Q: What does r2SCAN+rVV10 give for Ag3 Bi1 Te4(0 0 1) (space group P2/m, No. 10)?
A: The electron work function is 5.39 eV.

Task: estimate the r2SCAN+rVV10 result for Sc3RuC4 (space group Immm).
Answer: modulus of rigidity 124 GPa and tensile modulus 307 GPa

Task: estimate the HSE06 result for H1 Rb3 Se2 (space group P21/c, No. 14).
Answer: calculated Eg 2.34 eV

Task: estimate the r²SCAN result for L21 Fe2TiGa(1 1 0).
Answer: E_surf 1.79 J/m^2

Task: estimate the r²SCAN result for Na2NiP2 (space group Cmcm).
Answer: V/N 19.1 A^3/atom

Q: What does r²SCAN give for KNa2BN2 (space group I4/mmm)?
A: The crystallographic density Dx is 2.26 g/cm^3, the energy relative to the most stable decomposition products is -36 meV atom⁻¹ and the cohesive energy of the solid is 3.78 eV per atom.

Task: estimate the r2SCAN, against HSE06's band edges result for interstitial Cl in AgPS (space group Pnma).
Answer: donor ionization energy 0.40 eV, acceptor level position above Ev 0.49 eV and depth of the defect's deepest level from the nearer band edge 0.40 eV

Task: estimate the r2SCAN+rVV10 result for ordered Hf0.5Ti0.5Se2 (space group P2/m, No. 10).
Answer: crystallographic density Dx 6.33 g/cm^3, energy relative to the most stable decomposition products 15 meV atom⁻¹ and cohesive energy of the solid 5.14 eV per atom

Task: estimate the r²SCAN result for Cu1 Ni9 O10(1 2 0) (space group P-1, No. 2).
Answer: ionization potential (IP) 4.16 eV

Task: estimate the G0W0@r2SCAN result for Bi1 Rb1 Te2 (space group R-3m, No. 166) (atoms: as cut).
Answer: calculated G₀W₀ gap 1.77 eV

Q: What does r2SCAN+rVV10 give for As4 Be1 Cd1 Sn2 (space group I-4, No. 82) (elements: metals)?
A: The energy cost of the most favourable interchange of two atoms of different species is 0.13 eV.

Task: estimate the r2SCAN+rVV10 result for Ge2 Ni6 Sc3 (space group Im-3m, No. 229).
Answer: net magnetization 0.00 μB/atom

Q: What does r²SCAN give for a neutral O vacancy in Rb3NaRu2O8 (space group P-3m1)?
A: The vacancy-induced change in total magnetic moment is 0.00 μB.

Task: estimate the r2SCAN+rVV10 result for Hf2 N4 Zr1(0 0 1) (space group Cmcm, No. 63) (remark: about 1.1 eV less on a face of like energy).
Answer: electron affinity (semilocal DFT) 4.93 eV and semilocal ionization energy 5.13 eV

Task: estimate the r²SCAN result for O4 Sr1 Te1 (space group Pbcn, No. 60).
Answer: crystallographic density Dx 5.01 g/cm^3, energy relative to the most stable decomposition products -112 meV atom⁻¹ and cohesive energy of the solid 4.53 eV per atom

Q: What does r2SCAN+rVV10 give for La3YO6 (space group Ia-3)?
A: The E_f is -3.75 eV per atom.

Q: What does BEEF-vdW, on RPBE's structures give for the (1 0 0) surface plane of maslovite (BiPtTe)?
A: The H adsorption energy (BEEF-vdW) is -0.11 eV, the S adsorption energy (BEEF-vdW) is -0.03 eV and the hydrogen adsorption energy minus sulfur adsorption energy with the BEEF-vdW functional is -0.08 eV.

Task: estimate the r²SCAN result for the (120) surface of TaNb4Sb4 (space group I4/m).
Answer: electron work function 4.65 eV

Task: estimate the r2SCAN+U result for Mn5 O12 V4 (space group C2/c, No. 15).
Answer: net magnetization 0.14 μB/atom

Q: What does the study of doping limits (r2SCAN, against HSE06's band edges) give for Bi2 O6 W1 (space group Aea2, No. 41)?
A: The p-type pinning energy relative to the VBM is 1.32 eV.

Task: estimate the RPA, on RPBE's structures result for Mg1 N5 Ti4(1 1 4) (space group Immm, No. 71).
Answer: E_ads^RPA(CO) -1.52 eV

Q: What does r²SCAN give for Mg3 Ni2 Ti1 (space group Fd-3m, No. 227)?
A: The modulus of rigidity is 53 GPa and the tensile modulus is 133 GPa.

Task: estimate the r²SCAN result for Ag6 Pd7(10-17) (space group R-3m, No. 166).
Answer: E_surf 1.23 J/m^2

Task: estimate the a learned potential, on slabs that it relaxed and DFT didn't result for Al2 Ir1 O6 (space group P42/mnm, No. 136).
Answer: mean surface energy γ of the equilibrium morphology (slabs relaxed by ML force field, not by DFT) 1.392 J/m^2, surface area share of the dominant form in the equilibrium morphology (slabs relaxed by ML potential, not DFT) 61 %, equilibrium morphology flatness from MLFF-optimised slabs without DFT re-optimisation 1, elongation of the equilibrium crystal shape from slabs relaxed with a machine-learned potential rather than DFT 1.76 and sphericity Ψ of the Wulff construction from slabs optimized with a machine-learned interatomic potential and not with DFT 0.87

Q: What does r²SCAN give for TlAg7Ga8O16 (space group P1)?
A: The ion-clamped dielectric constant (r²SCAN) is 4.73.

Q: What does r²SCAN give for As1 Dy1 O1 Zn1 (space group P4/nmm, No. 129)?
A: The crystallographic density Dx is 7.75 g/cm^3 and the energy relative to the most stable decomposition products is -36 meV atom⁻¹.

Task: estimate the r²SCAN result for Be4 Cd1 Te5 (space group I-4, No. 82).
Answer: crystallographic density Dx 5.27 g/cm^3, energy relative to the most stable decomposition products 26 meV atom⁻¹ and cohesive energy of the solid 3.22 eV per atom

Task: estimate the HSEsol result for Hg2Cd2ZnSe5 (space group I-4m2).
Answer: calculated Eg 0.70 eV

Task: estimate the G0W0@r2SCAN result for α-PbF2 (space group Pnma, No. 62) (start: r²SCAN).
Answer: smallest vertical quasi-particle gap at the G₀W₀ level with an r²SCAN reference 7.10 eV and smallest vertical gap minus band gap by single-shot GW on r2SCAN orbitals 0.26 eV
Measurements on PbF2 (CaF2 type, Fm-3m) find a band gap of 5.0 eV (approximate).

Q: What does r²SCAN give for Ga2 Hf2 Tc1 (space group Pbam, No. 55)?
A: The incompressibility is 154 GPa.

Q: What does r2SCAN+U give for Ba15 Cu8 O24 Sn1 (space group C2, No. 5)?
A: The calculated Eg is 1.19 eV.

Task: estimate the r²SCAN result for Ca4 N4 Zr1 (space group P-1, No. 2).
Answer: crystallographic density Dx 3.35 g/cm^3, energy relative to the most stable decomposition products -7 meV atom⁻¹ and cohesive energy of the solid 5.01 eV per atom